DFT results

A C_{O} center in β-gallium oxide (C2/m, #12) (three-coordinate oxygen site adjoining two Ga-centered tetrahedra, defect charge +4, carbon displaced on relaxation, akin to a vacancy-interstitial complex) was studied in PBEsol (remark: rough, as an atom is too loosely held to be harmonic), where its stretching force constant between C and O (the nearest O among the neighbors of C and of its starting site) equals 48.9 eV/Å², its stretching force constant between C and O (the 2nd nearest O among the neighbors of C and of its starting site) equals 21.6 eV/Å², its stretching force constant between C and Ga (the nearest Ga among the neighbors of C and of its starting site) equals 8.3 eV/Å², its stretching force constant between C and Ga (the 2nd nearest Ga among the neighbors of C and of its starting site) equals 3.7 eV/Å² and its stretching force constant between C and Ga (the 3rd nearest Ga among the neighbors of C and of its starting site) equals 0.3 eV/Å².